Calculated properties

| Compound | Space group | Functional | Density of states within about 0.4 eV of the Fermi level [states/eV per atom] |
|---|---|---|---|
| HfTi$_{5}$N$_{6}$ | P4/mmm | GGA-PBEsol | 0.388 |